| crystal | case | functional | remark | polar soft-mode frequency ω_SM along a [cm-1] | soft-mode wavenumber along b [cm-1] | polar soft-mode frequency ω_SM along c [cm-1] | soft-mode fraction of the ionic dielectric constant along a | relative contribution of the soft mode to the lattice dielectric constant along b | soft-mode fraction of the ionic dielectric constant along c |
|---|---|---|---|---|---|---|---|---|---|
| rutile TiO2 with 1 Sb for Ti and 1 N for O in 16 formula units | lowest arrangement found, stress-free, space group Fmm2, the ideal rutile cell's axes a ≤ b | DFT-LDA | the same calculation in r2SCAN+rVV10 missed its lab check; functionals disagree on whether it's polar; the cell is polar, so this may be a frozen ferroelectric's response; undoped rutile TiO2 comes out much too soft | 70 | 70 | 57 | 0.10 | 0.10 | 0.60 |
| anatase-type TiO₂ with Ti-site co-doping by 1 Mg and 1 W per 16 formula units | energetically preferred among the configurations studied, free of stress, space group No. 25 (Pmm2), a ≤ b (ideal anatase host axes) | r2SCAN+rVV10 | this method missed its lab check | 130 | 233 | 328 | 0.13 | 0.11 | 0.66 |
| Zn-substituted perovskite SrZrO₃ (1 Zn on Sr sites per 8 formula units) | σ = 0, SG Pm, a_pc ≤ b_pc ≤ c_pc | DFT (PBEsol) | the same calculation in r2SCAN+rVV10 missed its lab check; the cell is polar, so this may be a frozen ferroelectric's response; its force constants are noisier than usual | 95 | 194 | 200 | 0.13 | 0.19 | 0.18 |
| Ba-substituted perovskite SrTiO₃ (4 Ba on Sr sites per 8 formula units) | one quasi-random cell, (110) film at -2% biaxial strain, space group Ama2, pseudocubic axes a ≤ b | DFT-LDA | the same calculation in r2SCAN+rVV10 missed its lab check; for one orientation of the dopants; the cell is polar, so this may be a frozen ferroelectric's response; r2SCAN+rVV10 missed a lab check of how strain shifts anatase's soft mode; omits the quantum motion that keeps real SrTiO3 non-polar | 97 | 97 | 106 | 0.15 | 0.15 | 0.10 |
| perovskite SrZrO₃ with 1 Sr substituting for Zr and 1 O vacancy per 8 formula units | lowest-energy configuration found, zero stress, space group P1, pseudocubic axes with a ≤ b ≤ c | DFT (PBEsol) | the same calculation in r2SCAN+rVV10 missed its lab check; the cell is polar, so this may be a frozen ferroelectric's response | 228 | 191 | 199 | 0.07 | 0.14 | 0.13 |
| perovskite SrHfO3 with 1 Bi for Sr and 1 Na for Sr in 8 formula units | lowest arrangement found, stress-free, space group P1, pseudocubic axes a ≤ b ≤ c | DFT (PBEsol) | the same calculation in r2SCAN+rVV10 missed its lab check; functionals give different space groups; the cell is polar, so this may be a frozen ferroelectric's response | 27 | 47 | 27 | 0.34 | 0.21 | 0.63 |
| B1 MgO with 8 substitutional Zn on the Mg sublattice per 16-formula-unit supercell | single quasirandom supercell with P1 symmetry at zero stress, pseudocubic axes a, b, c from shortest to longest | r2SCAN+rVV10 | this method missed its lab check | 376 | 341 | 350 | 0.19 | 0.12 | 0.15 |
| Hf-substituted perovskite BaZrO₃ (2 Hf on Zr sites per 8 formula units) | one quasi-random cell, stress-free, space group Cmcm, pseudocubic axes a ≤ b ≤ c | DFT-LDA | the same calculation in r2SCAN+rVV10 missed its lab check; its symmetry isn't settled | 115 | 107 | 107 | 0.38 | 0.25 | 0.25 |
| perovskite KTaO3 with 1 Na for K in 8 formula units | stress-free, space group Pm-3m, pseudocubic axes a ≤ b ≤ c | r2SCAN+rVV10 | this method missed its lab check; its force constants are noisier than usual; the soft mode is very sensitive to the pseudopotentials | 76 | 76 | 76 | 0.94 | 0.94 | 0.94 |
| perovskite BaTiO3 with 2 Gd for Ba and 1 Ba vacancy in 8 formula units | lowest arrangement found, stress-free, space group P4mm, pseudocubic axes a ≤ b ≤ c | r2SCAN+rVV10 | this method missed its lab check; functionals give different forms of the perovskite cell; the cell is polar, so this may be a frozen ferroelectric's response | 186 | 186 | 177 | 0.38 | 0.38 | 0.26 |